Calculated properties

Crystal & Symmetry & System & Method & Result \\
\hline
Cu2AuIn2 & P3m1 & - & SG4 & density of electronic states g(E) within roughly 0.2 eV on either side of the Fermi level 0.258 states/eV per atom \\
chlorofluoromethane & P2₁ & at 1 GPa & HSE06+D3 & lowest optical phonon frequency at Γ (imaginary shown as negative) 57.11 cm⁻¹ \\
Be2Zr & P6/mmm & - & PBEsol & formation energy -0.16 eV/atom \\
SrCu₂O₂ & I4₁/amd & +2% uniaxial strain along [001] & r2SCAN+D4 & lowest optical phonon frequency at Γ (imaginary shown as negative) 56.00 cm⁻¹; direction-averaged optical dielectric constant 5.572; directionally averaged long-wavelength refractive index 2.361; optical birefringence (extraordinary minus ordinary) -0.094 \\